DFT results

YCrS3 in Pnma, (010) surface, ending in half a plane of Cr over S, from the bulk band edges
functional: r²SCAN
ionisation energy: 5.50 eV

Sc2SeS2(011) surface in Immm, top layer S, then Sc, from the bulk band edges
functional: r²SCAN
ionisation energy: 6.16 eV

VTa2Ba3O9(01-12) surface in P-3m1, top layer a half-occupied layer of O, then BaTaO, from the bulk band edges
functional: r²SCAN+U
ionisation energy: 2.96 eV

RhMgSr2O6(110) surface in I4/m, top layer Sr2O2, then O, from the bulk band edges
functional: HSE
ionisation energy: 5.22 eV

Pb2ZrTiO6 in Cm, (010) surface, ending in half a plane of O over Pb2ZrTiO2, from the bulk band edges
functional: r²SCAN
ionisation energy: 6.43 eV

Y5La11O24(011) surface in C2, top layer 3 O, then 3 O and O, from the bulk band edges
functional: HSE
ionisation energy: 6.00 eV

ZnBaCl4(010) surface in Pbcn, top layer 2 Cl, then Ba, from the bulk band edges
functional: r²SCAN+rVV10
ionisation energy: 7.66 eV

Cs3AsSe4(001) surface in Pnma, top layer Se, then 2 Cs, from the bulk band edges
functional: HSE
ionisation energy: 4.64 eV

CdSb2(110) surface in Pna2_1, top layer Cd, then CdSb2, from the bulk band edges
functional: HSE
ionisation energy: 4.54 eV

HgSrGeSe4(100) surface in Ama2, top layer a half-occupied layer of Sr, then Se, from the bulk band edges
functional: HSE
ionisation energy: 4.88 eV

CdSiN2(110) surface in Pna2_1, top layer CdN, then Cd, from the bulk band edges
functional: HSE
ionisation energy: 5.39 eV

GaPtAgO4(110) surface in Imma, top layer a half-occupied layer of Ag, then 2 O, from the bulk band edges
functional: r²SCAN
ionisation energy: 5.42 eV

Nb8BaO14(110) surface in Pbam, top layer a half-occupied layer of Ba2O2, then Nb, from the bulk band edges
functional: r²SCAN
ionisation energy: 3.64 eV

VRbP2S7(10-1) surface in C2, top layer S, then P, S, S and RbVS, from the bulk band edges
functional: HSE
ionisation energy: 6.42 eV

Be2Ge2As3P(110) surface in C2, top layer a half-occupied layer of As, then Be, As and Ge, from the bulk band edges
functional: r²SCAN
ionisation energy: 4.61 eV

NbTiSbO6(010) surface in P-1, top layer O, then O and O, from the bulk band edges
functional: HSE
ionisation energy: 7.77 eV